Task: estimate the LAK + Boltzmann transport with a constant mean free path result for the Ca-Ga compound Ca$_3$Ga$_5$ [Cmcm] (r2SCAN structure, axes a < b < c) (remark: not checked against measurements).
Answer: three-axis average of the transverse orbital MR at a field-mean free path product of 100 T nm 1.9 %, three-axis average of the transverse orbital MR at a field-mean free path product of 1000 T nm 56 %, longitudinal Lorentz-force magnetoresistance Δρ/ρ$_0$ (three-axis mean, B × mean free path = 100 T nm) 0.68 % and longitudinal Lorentz-force magnetoresistance Δρ/ρ$_0$ (three-axis mean, B × mean free path = 1000 T nm) 12 %